DFT results

At the PBEsol ΔSCF on r2SCAN geometries level, a sodium dopant on a zinc site paired with a sulfur dopant on an oxygen site (NaZn–SO) in wurtzite ZnO [P63mc, no. 186] (charge +1, atom: Na with 5 O at 2.16 to 2.72 Å, 3 Zn at 2.61 to 2.79 Å and 1 S at 2.68 Å, part of the defect) (remark: such values missed their lab check, which had only other elements) shows a core-level Na 1s binding-energy shift (relative to Na on Zn's site at charge -1) of 1.57 eV.
At the HSE06 ΔSCF on r2SCAN geometries level, a sodium dopant on a magnesium site paired with a titanium dopant on a magnesium site (NaMg–TiMg) in cubic MgO [Fm-3m, no. 225] (charge +1, atom: Na with 6 O at 2.18 to 2.24 Å, part of the defect) (remark: such values missed their lab check, which had only other elements) shows a core-level Na 1s binding-energy shift (relative to Na on Mg's site at charge -1) of 0.94 eV.
According to HSE06 ΔSCF on r2SCAN geometries, an aluminum dopant on a zinc site paired with a sodium dopant on a zinc site (AlZn–NaZn) in zinc-blende ZnS (charge 0, atom: Na with 4 S at 2.54 to 2.58 Å, part of the defect) (remark: such values missed their lab check, which had only other elements) has a core-level Na 1s binding-energy shift (relative to Na on Zn's site at charge -1) of 0.48 eV.
According to r2SCAN ΔSCF, a sodium dopant on a copper site paired with a vacant copper site (NaCu–VCu) in cuprite (Cu2O) (charge -1, atom: Na with 4 O at 2.25 to 2.26 Å and 4 Cu at 2.82 to 2.83 Å, part of the defect) (remark: such values missed their lab check, which had only other elements) has a core-level Na 1s binding-energy shift (relative to Na on Cu's site at charge 0) of -1.02 eV, an initial-state part of the Na 1s shift (relative to Na on Cu's site at charge 0) of -1.21 eV and a final-state (screening) part of the Na 1s shift (relative to Na on Cu's site at charge 0) of 0.19 eV.